Computed values

## La₂Pd₂SiAs (112̄0) (P6̄m2, No. 187), 4.3 Å slab
optPBE-vdW results
work function: 3.8 eV